First-principles data

Cu1 Sn3 Sr1 (I4mm, No. 107) by hybrid DFT (HSE06) → calculated electronic band gap 0.00 eV
Au5 Y1 (P-62m, No. 189) by DFT (r2SCAN) → formation energy from the elements -0.46 eV/atom
Ag3 Te4 V1 (P-43m, No. 215) by hybrid DFT (HSE06) → calculated lowest direct bandgap 1.406 eV
Ag1 Ca10 Cu1 (I4/mmm, No. 139), +2.4% isotropic strain within the (110) plane by hybrid DFT (HSE06) → volume 38.7 Å³/atom